{"formula": "vacuum-separated ZrO2 (010) slab containing 6 cation planes and constructed from the non-centrosymmetric orthorhombic structure (space group Pca2_1)", "case": "polar axis along c, 2×1 cell, no passivation, 1 Zr replaced by Al with 1 interstitial H per 54 Å² cell, dopants in the first cation layer", "xc": "r2SCAN on r2SCAN+rVV10 geometries", "remark": "not checked against measurements", "solution energy E_sol of Al from corundum and H2O, with release of monoclinic ZrO2 [eV per Al]": -0.902, "doping-induced change in the vacuum level difference (dopant-side surface minus opposite surface) [eV]": -0.90}